First-principles data

Formula	Symmetry	System	Theory	Position of the strongest Raman peak between 150 and 450 cm⁻¹ [cm^-1]	Scattering efficiency S of the strongest band at Raman shifts from 150 to 450 cm⁻¹ [10⁻⁹ per cm and steradian]	Total Raman efficiency S_tot in the 150–450 cm⁻¹ window without LO lines [10⁻⁹ per cm and steradian]	Raman peak area ratio A(strongest, 150–450 cm⁻¹)/A(total above 50 cm⁻¹) for non-LO modes [%]	ω_max(Γ) without LO-TO splitting [cm^-1]
SnCl3	R-3	window: 150 450	r²SCAN	298	2300.9	3654.1	54	298